First-principles data

bare Ti(0001), surface Ti atom (bonded to 9 Ti, and to O of the adsorbate; level with the adsorbate-free surface's top heavy atom) beside reacted iPrOH (split into C3H7O (on Ti) and H (on Ti)), coverage 0.84 per nm²
functional: r2SCAN+rVV10
remark: other products may be lower
smallest bonded Ti–Ti distance: 2.77 Å
maximum bond distance r_max(Ti–Ti): 2.97 Å
bond length between surface Ti and adsorbate O: 2.00 Å